Simulation summary

wurtzite AlN doped with 33.3% Er on the cation sites, stress-free, one quasi-random Al32Er16N48 cell, single domain
functional: HSE06
remark: not checked against measurements
piezoelectric constant e33: 2.08 C/m²
piezoelectric constant e31: -0.76 C/m²
piezoelectric constant e15: -0.36 C/m²
piezoelectric constant e31,f of a clamped film: -1.88 C/m²

a-InGaZnO (In:Ga:Zn = 2:3:1), O atom (bonded to 3 In and 1 Zn; 3.65 Å from the defect) at interstitial H (charge +1; as a hydroxyl; nearest metals In at 2.7 Å, In at 2.8 Å, In at 2.9 Å, In at 2.9 Å and In at 3.0 Å)
functional: r²SCAN
remark: not checked against measurements; a learned potential made the glass; without the cell's charged background, about 0.2 eV higher per unit of positive charge; with the core hole its sign may differ
initial-state O 1s binding-energy shift (relative to its element's mean in the defect-free film): -0.26 eV
initial-state O 1s binding-energy shift (relative to the same atom without the defect): 0.34 eV

gas-phase protolysis Rh(C2H4)2Cp + N2H4 → Rh(NH2NH)(C2H4)2 + CpH
functional: transition-state theory with Eckart tunneling on ωB97M-V//ωB97X-D3(BJ)
remark: this method missed its lab check on rates
log10 of the reaction probability per collision (100 °C, high-pressure limit): -26.3
log10 of the reaction probability per collision (200 °C, high-pressure limit): -22.0
log10 of the reaction probability per collision (300 °C, high-pressure limit): -19.1
log10 of the reaction probability per collision (400 °C, high-pressure limit): -17.1

zinc blende cadmium sulfide, As on the S site
functional: DD-RSH-CAM
distance from the As atom to its nearest neighbour, S (charge +5): 2.24 Å
displacement of the As atom from the lattice site (charge +5): 2.24 Å
distance from the As atom to its nearest neighbour, S (charge +3): 2.27 Å
displacement of the As atom from the lattice site (charge +3): 1.69 Å
distance from the As atom to its nearest neighbour, S (charge +1): 2.33 Å
displacement of the As atom from the lattice site (charge +1): 0.71 Å

*Al(CH₃)₃ + *RuF₅ → *Al(CH₃)₃F + *RuF₄ on Al-terminated RuAl(100)
functional: r²SCAN+rVV10//rev-vdW-DF2
remark: the same calculation in rev-vdW-DF2 missed its lab check; a lower minimum lies just before the saddle; DFT didn't follow the whole path
activation barrier from the separately adsorbed reactants: 0.26 eV

phosphorus–chromium neutral-atom pair in isolation, lowest electronic state found, relative to the separate atoms
functional: scalar-relativistic CCSD(T)
remark: not checked against measurements; less sure, as one determinant describes the pair poorly
interaction energy (1.1 Å apart): 40.25 eV

anatase TiO2 with 1 Si for Ti in 8 formula units, (101) film at +2% biaxial strain, space group Cm
functional: r²SCAN+rVV10
remark: not checked against measurements
calculated band gap: 2.2 eV

an isolated pair of neutral La and Tl atoms, lowest electronic state found, spin-unrestricted
functional: scalar-relativistic r²SCAN
remark: spin-contaminated, so the true ground state's may differ
net number of unpaired spins (1 Å apart): 0.00

amorphous In-Ga-Zn oxide (In:Ga:Zn = 1:3:6), O atom (bonded to 1 In, 1 Ga and 1 Zn; 2.76 Å from the defect) at an O vacancy holding one H (charge +1; as H on metal; the missing O was bonded to 1 In, 1 Ga and 2 Zn; nearest metals Ga at 1.9 Å, Zn at 2.0 Å, Zn at 2.4 Å, In at 2.8 Å and Zn at 3.6 Å)
functional: HSE06 on r²SCAN geometries
remark: such values missed their lab check; a learned potential made the glass
quadrupole coupling C_Q of ¹⁷O: 4.53 MHz

tBuOH adsorbed on bare monoclinic HfO2(-111), coverage 0.76 per nm², intact
functional: r²SCAN+rVV10
remark: at best metastable, as a reacted form is lower in r2SCAN+rVV10
adsorption energy (negative if bound): -1.70 eV

loss of one Cl atom from adsorbed MoOCl₄ to the Mo(110) surface, leaving MoOCl₃* and Cl*, at a silicon precoverage of 10.7 atoms per nm², 1.12 nm² cell
functional: harmonic transition-state theory on r²SCAN+rVV10//rev-vdW-DF2
remark: the same calculation in rev-vdW-DF2 missed its lab check on clean surfaces' barriers; the surface itself rearranges; an adsorbed state may be short-lived; it may split as it lands; a ligand has nearly left the adsorbed molecule; may be too fast, as any rise to the separated fragments isn't counted
log10 of the forward rate constant in s⁻¹ (200 °C): 10.9
log10 of the forward rate constant in s⁻¹ (300 °C): 11.1
log10 of the forward rate constant in s⁻¹ (400 °C): 11.2

aluminum arsenide (AlAs), interstitial O diffusion, path: the lowest for long-range travel, charge 0
functional: r²SCAN
remark: not checked against measurements
migration barrier: 1.37 eV